SiF2(CH3)2* dissociation to SiF(CH3)2* + F* at the (111) surface of platinum by rev-vdW-DF2 => transition-state Si–F bond length for the bond being broken 1.84 Å, abs(ν_imag) at the TS, rigid slab 60 cm-1, q_Bader(ads) at the TS -0.08 e, E_ZPE(TS) − E_ZPE(IS) -0.03 eV